Crystal & Space group & Case & Method & Remark & Result & measured \\
\hline
ordered Si$_{0.5}$Ge$_{0.375}$Sn$_{0.125}$ & Pm & - & DFT-PBEsol & - & atomic volume 22.7 Å³/atom & - \\
(010) Ti$_2$HfCN$_2$ surface & Imm2 & 8.7 Å slab & DFT (LDA) & - & WF 3.41 eV & - \\
HfSn$_3$Ge$_2$Si$_2$O$_{16}$ & P1 & - & MACE-MPA-0 (machine-learned potential) & - & atomic volume 18.8 Å³/atom & - \\
ordered Sb$_2$S$_{0.5}$Se$_{0.5}$Te$_2$ & Pm & two-dimensional crystal, number of layers: 1 & PBE+D3(BJ) & doubtful & IP 5.55 eV & - \\
(100) ordered Si$_{0.5}$Ge$_{0.5}$ surface & Ama2 & H-passivated thin film, t = 9.8 Å & DFT (r2SCAN) & - & conduction band minimum below the vacuum level 3.42 eV & - \\
(10$\bar{1}$0) δ-AuSn surface & - & 7.6 Å slab & DFT-PBE & - & mean distance to the closest neighbouring atom 2.832 Å; extent of the slab's atomic coordinates along the surface normal 5.877 Å; minimum atomic pair distance r$_{min}$ 2.825 Å & - \\
BaMn$_2$Sb$_2$ & I4/mmm & neutral hydrogen at an interstitial site (H$_{\mathrm{i}}$), 25-atom host supercell & DFT (LDA) & - & net spin magnetization integrated over the cell 0.998 Bohr magnetons; largest local spin magnetic moment μ$_{spin}$ 3.783 Bohr magnetons & - \\
Mn$_3$CuN & R$\bar{3}$m & - & DFT-PBEsol & not the ground state & average DOS within approximately ±0.4 eV of the Fermi level 1.123 states/eV per atom; spin polarization near the Fermi level -7.27 %; largest local spin magnetic moment μ$_{spin}$ 1.495 Bohr magnetons & Mn3CuN (tetragonal, P4/mmm): ordered moment = 2.85 μB (for Mn, Mn I and II sites, approximate) \\
In$_3$Ga$_2$AlSb$_6$ & P3m1 & lead on the indium site (Pb$_{\mathrm{In}}$) (site 3 of 3), sublattice concentration 1/9 & PBE+D3(BJ) & - & calculated E$_{gap}$ (HOMO-LUMO) 0.000 eV & - \\
ordered GeS$_{0.5}$Se$_{1.5}$ & C2 & - & DFT (r2SCAN) & - & lattice parameter a 10.97 Å; b-axis lattice constant 5.947 Å; unit-cell parameter c 5.847 Å & - \\
ordered TaWS$_{2.5}$Se$_{1.5}$ & Cm & neutral sulfur-on-selenium antisite defect (S$_{\mathrm{Se}}$) (site 1 of 3), 24-atom cell, μ$_i$ = μ$_i$(pure element) & LAK & doubtful: it includes the strain energy of another functional's geometry & formation energy -0.80 eV & - \\
alpha-cristobalite SiO$_2$ & - & neutral hydrogen at an interstitial site (H$_{\mathrm{i}}$), 24-atom host supercell & DFT-PBE & - & net spin magnetization integrated over the cell 1 Bohr magnetons; largest local spin magnetic moment μ$_{spin}$ 0.262 Bohr magnetons & - \\
Ti$_2$Si$_3$C$_5$ & R3m & phosphorus on the silicon site (P$_{\mathrm{Si}}$) (site 2 of 3), 11.1% P doping & mBJ & doubtful & net spin magnetization integrated over the cell 1.005 Bohr magnetons; largest local spin magnetic moment μ$_{spin}$ 0.220 Bohr magnetons & - \\
(11$\bar{2}$0) HfNb$_2$VC$_4$ surface & R3m & 6.3 Å slab & DFT (r2SCAN) & - & surface formation energy 3.22 J/m^2 & - \\
TaNbAsP & Imm2 & (010) surface, 5.2 Å film & PW91 & - & WF 4.50 eV & - \\
(001) rock-salt HfN surface & Fm$\bar{3}$m & 13.5 Å slab & rVV10 & doubtful: it includes the strain energy of another functional's geometry & surface formation energy 1.67 J/m^2 & - \\